Computed values

ε-HfH2 (I4/mmm) by DFT (r2SCAN) => plasma energy 4.1 eV, root mean square Fermi speed 0.60 ×10⁶ m/s, states of both spins at Fermi level 0.15 per eV per atom, electron phonon coupling lambda 0.23, transport electron phonon coupling 0.24, phonon energy below which half of the transport coupling lies 13 meV
HfTa2C3 (Immm) by PBEsol+SOC => plasma energy 6.7 eV, root mean square Fermi speed 0.83 ×10⁶ m/s, states of both spins at Fermi level 0.28 per eV per atom, electron phonon coupling lambda 0.59, transport electron phonon coupling 0.73, phonon energy below which half of the transport coupling lies 19 meV
Mg2Pt5B (I4mm) by PBEsol+SOC => plasma energy 3.8 eV, root mean square Fermi speed 0.47 ×10⁶ m/s, coupling weighted logarithmic mean phonon energy 12 meV, coupling weighted root mean square phonon energy 22 meV, lambda times mean square phonon energy 100 meV², phonon energy below which half of lambda lies 11 meV
Pt2Te3 (R-3m) by PBEsol+SOC => plasma energy 3.5 eV, root mean square Fermi speed 0.64 ×10⁶ m/s, coupling weighted logarithmic mean phonon energy 11 meV, coupling weighted root mean square phonon energy 14 meV, lambda times mean square phonon energy 45 meV², phonon energy below which half of lambda lies 12 meV
B33 HfNi (Cmcm) by DFT (r2SCAN) => plasma energy 3.9 eV, root mean square Fermi speed 0.42 ×10⁶ m/s, states of both spins at Fermi level 0.53 per eV per atom, electron phonon coupling lambda 0.37, transport electron phonon coupling 0.35, phonon energy below which half of the transport coupling lies 12 meV
CaPdIn (Pnma) by DFT (r2SCAN) => plasma energy (a) 4.0 eV, plasma energy (b) 5.2 eV, plasma energy (c) 3.7 eV
Ti2Ag (I4/mmm) by DFT (r2SCAN) => plasma energy 4.0 eV, root mean square Fermi speed 0.45 ×10⁶ m/s, coupling weighted logarithmic mean phonon energy 16 meV, coupling weighted root mean square phonon energy 21 meV, lambda times mean square phonon energy 130 meV², phonon energy below which half of lambda lies 18 meV
L12 ZrIr3 (Pm-3m) by DFT (r2SCAN) => plasma energy 6.3 eV, root mean square Fermi speed 0.64 ×10⁶ m/s, coupling weighted logarithmic mean phonon energy 17 meV, coupling weighted root mean square phonon energy 18 meV, lambda times mean square phonon energy 99 meV², phonon energy below which half of lambda lies 17 meV
LaIrGe (I41md) by DFT (r2SCAN) => plasma energy (a) 2.3 eV, plasma energy (c) 2.4 eV
LaMgPdGe2 (I-4m2) by DFT (r2SCAN) => plasma energy 3.9 eV, root mean square Fermi speed 0.66 ×10⁶ m/s, coupling weighted logarithmic mean phonon energy 14 meV, coupling weighted root mean square phonon energy 17 meV, lambda times mean square phonon energy 76 meV², phonon energy below which half of lambda lies 14 meV
HfTa3C4 (Pm-3m) by DFT (r2SCAN) => plasma energy 7.4 eV, root mean square Fermi speed 0.93 ×10⁶ m/s, states of both spins at Fermi level 0.28 per eV per atom, electron phonon coupling lambda 0.82, transport electron phonon coupling 1.10, phonon energy below which half of the transport coupling lies 14 meV
Hf5MnZn4 (P4/mmm) by PBEsol+SOC => plasma energy (a) 2.5 eV, plasma energy (c) 1.0 eV
VGaAl2 (I4/mmm) by DFT (r2SCAN) => plasma energy (a) 1.7 eV, plasma energy (c) 1.2 eV
Hf2V3Ni (R-3m) by DFT (r2SCAN) => plasma energy 3.3 eV, root mean square Fermi speed 0.26 ×10⁶ m/s, coupling weighted logarithmic mean phonon energy 17 meV, coupling weighted root mean square phonon energy 21 meV, lambda times mean square phonon energy 300 meV², phonon energy below which half of lambda lies 20 meV
EuC6 (P63/mmc) by DFT-PBEsol => plasma energy (carriers by spin, each) 3.2 eV, states at Fermi level (carriers by spin, each) 0.13 per eV per atom, electron phonon coupling lambda (carriers by spin, each) 0.64, transport electron phonon coupling (carriers by spin, each) 0.80
CoPdP (P4/nmm) by DFT (r2SCAN) => plasma energy 2.5 eV, root mean square Fermi speed 0.37 ×10⁶ m/s, coupling weighted logarithmic mean phonon energy 17 meV, coupling weighted root mean square phonon energy 26 meV, lambda times mean square phonon energy 86 meV², phonon energy below which half of lambda lies 17 meV